{"compound": "surface reaction C2H4* + O* ⟶ CH2CH* + OH* on the Mo(110) slab", "method": "rev-vdW-DF2", "remark": "not checked against measurements", "ΔE of reaction with adsorbates at infinite separation [eV]": 0.64}